{"formula": "amorphous Si3N4 with 4.3 F and 4.3 NH per nm²", "case": "surface N atom (bonded to H and 2 Si; donating an H bond to O; 2.5 Å below the adsorbate-free surface's top heavy atom) beside reacted H2O (split into OH (on Si) and H (on N)), coverage = 0.86/nm2", "xc": "r2SCAN on r2SCAN+rVV10 geometries", "remark": "one small patch, and a learned potential made the glass; the surface is metastable, as it has a lower form; other products may be lower", "initial-state Bader charge of N (no core hole) [e]": -2.01, "Bader charge of N with the core hole (hole charge included) [e]": -1.59}